DFT results

compound; space group; system; method; remark; result
Ti2AlC MAX phase; P63/mmc; -2% uniaxial strain along [0001]; WC; -; average DOS within approximately ±0.2 eV of the Fermi level 0.337 states/eV per atom
vanadium iron aluminum carbide V₃FeAl₂C₂; P3m1; -; r2SCAN; doubtful: the run may have ended in a false, metastable or unconverged electronic or spin state; "average DOS within approximately ±0.2 eV of the Fermi level 0.987 states/eV per atom; maximum local spin moment 0.021 Bohr magnetons"
intermetallic La₂CoAg; P2₁/m; uniaxial strain ∥ [010]: +0.75%; PBEsol; -; average DOS within approximately ±0.2 eV of the Fermi level 0.746 states/eV per atom
Fe2Pd3Ni3; Pmmm; -; HISS; doubtful: it relaxed to a cell whose proportions differ from the given one's by over 8%; "average DOS within approximately ±0.2 eV of the Fermi level 0.240 states/eV per atom; spin polarization near EF -11.57 %; maximum local spin moment 3.637 Bohr magnetons"
intermetallic MgGa₆Al; P4/mmm; -; OFR2; -; average DOS within approximately ±0.2 eV of the Fermi level 0.372 states/eV per atom
ScPtCo2; P4/mmm; -; MN12-SX; -; "average DOS within approximately ±0.2 eV of the Fermi level 0.259 states/eV per atom; spin polarization near EF -32.80 %; maximum local spin moment 1.882 Bohr magnetons"
strontium zinc silicide Sr₃Zn₄Si₂; C2/m; -; SCAN+rVV10; -; average DOS within approximately ±0.2 eV of the Fermi level 0.450 states/eV per atom
intermetallic TaPt₇; I4/mmm; -; AM05; doubtful; average DOS within approximately ±0.2 eV of the Fermi level 0.801 states/eV per atom
intermetallic Hf₃Rh₂PtAl₃; P6̄2m; -; PBEsol; -; average DOS within approximately ±0.2 eV of the Fermi level 0.486 states/eV per atom
intermetallic Hf₃Pt₂NiAl₃; P6̄2m; uniaxial strain ∥ [0001]: +2.4%; PBEsol; -; "average DOS within approximately ±0.2 eV of the Fermi level 0.381 states/eV per atom; energy difference ΔE with respect to the unstrained lattice 2.815 meV per atom; longitudinal stress in uniaxial tension (+) or compression (−) 1.378 GPa"
Zr₆Ge₂N; P3̄1m; -1% equibiaxial strain in (112̄0); HISS; -; "average DOS within approximately ±0.2 eV of the Fermi level 0.451 states/eV per atom; energy difference ΔE with respect to the unstrained lattice -0.316 meV per atom; avg. in-plane stress (+ = tension) -0.864 GPa"
intermetallic TaNi₂Al₅; I4/mmm; -; AM05; -; average DOS within approximately ±0.2 eV of the Fermi level 0.288 states/eV per atom